Computed values

An O atom (bonded to 3 In and 1 Ga; 3.18 Å from the defect) at an O vacancy holding two H (charge 0; as two H on metals; the missing O was bonded to 3 In and 1 Zn; nearest metals In at 2.1 Å, In at 2.1 Å, In at 2.1 Å, In at 3.3 Å and In at 3.8 Å) in amorphous In-Ga-Zn-O (In:Ga:Zn = 4:1:1) was studied in DFT-r2SCAN (remark: such values missed their lab check; a learned potential made the glass; includes a lasting rearrangement of the glass), where its C_Q (e²qQ/h) of ¹⁷O equals -1.82 MHz and its electric field gradient asymmetry parameter equals 0.42. An O atom (bonded to 4 Ga; to 3 Ga without the defect; 2.28 Å from the defect) at an O vacancy holding two H (charge +2; as one H on metal and a hydroxyl; the missing O was bonded to 3 Ga; nearest metals Ga at 1.8 Å, Ga at 1.9 Å, Ga at 2.2 Å, Ga at 2.8 Å and Ga at 2.9 Å) in glassy Ga<sub>2</sub>O<sub>3</sub> was studied in LAK on r2SCAN geometries (remark: such values missed their lab check; a learned potential made the glass), where its C_Q (e²qQ/h) of ¹⁷O equals -3.67 MHz. An O atom (bonded to 2 In and 2 Ga; to 1 In and 2 Ga without the defect; 3.04 Å from the defect) at an O vacancy holding one H (charge +1; as H on metal; the missing O was bonded to 1 In, 1 Ga and 2 Zn; nearest metals In at 1.9 Å, Zn at 2.0 Å, Zn at 2.1 Å, Ga at 2.2 Å and Ga at 3.6 Å) in amorphous In-Ga-Zn-O (In:Ga:Zn = 2:1:1) was studied in DFT-r2SCAN (remark: such values missed their lab check; a learned potential made the glass), where its C_Q (e²qQ/h) of ¹⁷O equals 4.04 MHz and its electric field gradient asymmetry parameter equals 0.53. Within LAK on r2SCAN geometries, an O atom (bonded to 1 In, 2 Ga and 1 Zn; 2.76 Å from the defect) at an O vacancy (charge 0; the missing O was bonded to 1 Ga and 3 Zn; nearest metals Zn at 1.5 Å, Ga at 1.6 Å, Zn at 2.2 Å, Zn at 2.6 Å and Zn at 2.8 Å) in amorphous In-Ga-Zn-O (In:Ga:Zn = 1:1:4) (remark: such values missed their lab check; a learned potential made the glass; includes a lasting rearrangement of the glass) is found to have a C_Q (e²qQ/h) of ¹⁷O of -0.95 MHz.